Q: What does ωB97M-V/SMD//B3LYP-D4 give for the first transition state in the aqueous cleavage of the In-O bond of In(OH)2(H2O)-OIn(OH)2(H2O) (a cluster model of In2O3) by HBr (3 further explicit waters, etchant at 1 mol/L, its parts already together, a path on which the metal first binds the new group; at this point: In-Br forms)?
A: The Wiberg bond index of the In–O bond to the leaving group is 0.39, the IAO partial charge of the central In is 1.54 e, the q_IAO(leaving O) is -0.90 e and the WBI(In–Br, forming) is 0.18.